Calculated properties

compound  space group  case  functional  remark  result
Mo(NH)(OH)Cl<sub>2</sub>* decomposition to Mo(NH)(OH)Cl* + Cl* over Mo/N-terminated β-Mo<sub>2</sub>N(001)  -  -  rev-vdW-DF2  the program warned about an electronic state  Mo-Cl bond length in the transition state (breaking bond) 2.95 Å; imaginary frequency of the transition state (magnitude, rigid slab) 118 cm-1; net Bader charge of the adsorbate at the transition state -1.40 e; ZPE correction to the forward barrier -0.03 eV
gaseous Hf(SiMe3)Cl3  -  name: trichloro(trimethylsilyl)hafnium  binary-encounter-Bethe (BEB) theory on Hartree-Fock orbitals with an ωB97M-V threshold  not checked against measurements; Hartree-Fock's electronic state may differ from DFT's  total electron-impact ionization cross section Q<sub>ion</sub>(70 eV) 24.6 Å²; total electron-impact ionization cross section Q<sub>ion</sub>(100 eV) 23.6 Å²; total electron-impact ionization cross section Q<sub>ion</sub>(200 eV) 18.4 Å²; total electron-impact ionization cross section Q<sub>ion</sub>(500 eV) 10.6 Å²; total electron-impact ionization cross section Q<sub>ion</sub>(1000 eV) 6.36 Å²
alpha-Si<sub>3</sub>N<sub>4</sub>  -  arsenic on the nitrogen site (As<sub>N</sub>), on the 6c site with 3 Si neighbours at a mean 1.73 Å  r2SCAN meta-GGA  may be far off, from a poor partition  Bader charge on As for defect charge state q = +4 0.74 e; Bader charge on As for defect charge state q = +2 -0.72 e; Bader charge on As for defect charge state q = +1 -1.44 e; Bader charge on As for defect charge state q = 0 -1.90 e; Bader charge on As for defect charge state q = -2 -1.84 e
Σ3 [1-10] (110)/(114) asymmetrical tilt grain boundary in bcc molybdenum  -  -  DFT (PBEsol)  not checked against measurements  work of separation into two free surfaces 4.93 J/m²
a free-standing (001) film of 8 cation layers cut from tetragonal (P42/nmc) ZrO2  -  indexed on a 3.6 × 3.6 × 5.2 Å cell, in-plane lattice relaxed, with areas as cut, bare  one-shot HSE06 on r²SCAN+rVV10 orbitals and geometries  not checked against measurements  E(parent bulk) − E(monoclinic P21/c bulk) 96.6 meV per cation
regular Si-O bond near the a-La<sub>2</sub>O<sub>3</sub>/a-SiO<sub>2</sub> interface  -  2.7 Å into the amorphous SiO2 from interface 1, total charge 0, reaction: Si-O + a free H atom → Si• + H-O  HISS + transition-state theory with a kT/h prefactor  one path at one site in one model; an end point may not be fully relaxed; may include a change elsewhere in the stack; more than one step, with one saddle converged; not checked against measurements  log10 of the ZPE-corrected forward rate constant in s⁻¹ at 125 °C 9.4; log10 of the ZPE-corrected forward rate constant in s⁻¹ at 400 °C 11.1
clean C54-TiSi<sub>2</sub>(001)  -  Cl atom (bonded to Zr, and to Ti of the surface; Cl-Zr 2.51 Å, Cl-surface Ti 2.45 Å; one of 2 alike) of intact adsorbed ZrCl4, coverage 0.64 per nm²  PBEsol ΔSCF on r²SCAN+rVV10 geometries  not checked against measurements; the thin slab distorts; the surface is metastable, as it has a lower form; partly dissociated, with a bond stretched by over 18%  Cl 2p3/2 core-level shift (CLS) from Cl bound to Zr in gas-phase ZrCl<sub>4</sub> after conversion to the vacuum scale by adding the adsorbate-free surface's work function -2.94 eV
Ge  Fd-3m  in shear on (111) along [11-2], other stresses relaxed  RPBE  not checked against measurements  γ<sub>eng</sub> at τ<sub>peak</sub> 28 %
N dangling bond (backed by two Si and one Ga) near the interface of Si<sub>3</sub>N<sub>4</sub> on the polar faces of GaN  -  1.3 Å into the amorphous Si3N4 from interface 1, the Ga face, (0001), of GaN against Si3N4, total charge 0, reaction: N• + H2 → N-H + H  HISS  one path at one site in one model; the start was held apart, and is no minimum; the H2 is bound to the site; the released atom ends up bonded, not free; not checked against measurements  total-energy change from initial to final state -0.68 eV
4H-SiC(0001), with one H on each top Si atom, after adsorbing 3.1 HCl per nm²  -  reaction HCl(g) → HCl(surface, split or whole), 0.98 nm² cell  rev-vdW-DF2//r²SCAN+rVV10  r2SCAN+rVV10 missed its lab check on metals; a rebuilt layer, which a real surface needn't reach; on the hexagonally stacked one of this polytype's two terraces  ΔE<sub>r</sub> averaged over coverage from 0 to this value -0.47 eV; mean energy change of the reaction on going from 2.0 nm⁻² to this coverage -0.38 eV
a-InGaZnO<sub>4</sub> (low density, 5.24 g/cc)  -  O atom (bonded to 2 In and 1 Zn; 2.34 Å from the defect) at an O vacancy holding one H (charge -1; as H on metal; the missing O was bonded to 2 In and 1 Zn; nearest metals In at 1.6 Å, In at 1.8 Å, Zn at 2.2 Å, Zn at 2.6 Å and In at 3.4 Å)  r2SCAN meta-GGA  not checked against measurements; a learned potential made the glass; metals trap two of the electrons, and in HSE06 such forms are almost never as stable as charge +1; without the cell's charged background, about 0.2 eV higher per unit of positive charge; with the core hole its sign may differ  initial-state contribution to the O 1s binding energy shift from the average over O atoms in the defect-free film -0.89 eV; initial-state oxygen 1s core-electron binding energy minus that of the same atom without the defect -0.42 eV
CH<sub>3</sub>C(CH<sub>2</sub>)CH<sub>2</sub>* dissociation to CH<sub>3</sub>C(CH)CH<sub>2</sub>* + H* on the IrAl(110) surface exposing both Al and Ir  -  -  rev-vdW-DF2  -  C-H bond length in the transition state (breaking bond) 1.48 Å; imaginary frequency of the transition state (magnitude, rigid slab) 747 cm-1; net Bader charge of the adsorbate at the transition state -0.45 e; ZPE correction to the forward barrier -0.15 eV
alpha-quartz SiO<sub>2</sub>  P3<sub>2</sub>21  aluminum on the silicon site (Al<sub>Si</sub>), net spin 2 μB at charge +1 and 1 μB at charge 0  DD-r²SCAN  the carrier changes its orbital on the way; from an extrapolated curve; such barriers missed their lab check, and real ones can be far lower  E<sub>b</sub>,p (classical, CC diagram, q = 0 before capture) 0.02 eV
polar o-Hf<sub>0.5</sub>Zr<sub>0.5</sub>O<sub>2</sub> with 6.25% of the cations replaced by Ge  -  (111) film at +2% biaxial strain, one quasi-random Hf15Zr15Ge2O64 cell, single domain, axis 1 the long one and 3 along the polarization as counted from fluorite  r²SCAN+rVV10  not checked against measurements; functionals disagree widely  d33,f (clamped film, out-of-plane) -0.51 pm/V
Ruddlesden-Popper form of Sr<sub>3</sub>Ti<sub>2</sub>O<sub>7</sub>  -  (001) film at -1% biaxial strain, space group I4/mmm, the ideal Ruddlesden-Popper cell's axes a ≤ b  DFT-LDA  not checked against measurements; its symmetry isn't settled  lattice constant a 3.811 Å; length of lattice vector b 3.811 Å; unit cell parameter c 20.164 Å; V<sub>cell</sub>/Z 146.44 Å^3; average M–X–M angle between connected octahedra 178.5 degrees
a-HfO<sub>2</sub> with 6.7 F/nm²  -  reaction Hf* + 4 F* + H(Me2amd)(g) → Hf vacancy + HfF3(Me2amd)(g) + HF(g) (Me2amd = N,N'-dimethylacetamidinate) at a top Hf atom (originally bonded to 5 F and 1 O), 1.19 nm² cell  HSE06-D3(BJ)//r²SCAN+rVV10  r2SCAN+rVV10 missed its lab check on which materials etch; one patch of a glass that a learned potential made; the surface is metastable, as it has a lower form  overall reaction energy, normalized per atom removed 4.12 eV